Computed values

Crystal; Symmetry; Case; Method; Minimum swap energy ΔE_swap over pairs of unlike atoms [eV]
Co5Si2B; I4/mcm; -; r²SCAN; 0.76
tetragonal Ho₂GaSb₄; #115; -; r²SCAN+rVV10; 1.08
cubic Nb₆Co₁₆Ge₇; #225; -; r²SCAN; 1.61
half-Heusler NiZnSb; -; -; r²SCAN; 1.28
cubic AgTe₂; #205; -; r²SCAN+rVV10; 1.00
tetragonal MgMnGe; #129; -; r²SCAN; 0.91
tetragonal ThGa₂; #141; elements: metals; GGA-PBEsol; 5.13
HfMnGe; Pnma; elements: metals; r²SCAN; 2.42
orthorhombic Sr₃Ni₄As₄; #71; -; r²SCAN+rVV10; 1.29
monoclinic Tl₂ThTe₃; #11; elements: metals; r²SCAN+rVV10; 0.80
orthorhombic TiMnGe₂; #55; -; r²SCAN; 0.97
tetragonal Cu₂MgSnTe₄; #121; -; r²SCAN+rVV10; 0.14
hexagonal TiCo₆P₄; #187; -; r²SCAN; 1.83
orthorhombic Mn₃Zn₅; #65; -; r²SCAN; 0.05
AgSn3Te4; P2/c; -; r²SCAN+rVV10; -0.01
cubic Pt₃Ga₇; #229; -; r²SCAN; 1.98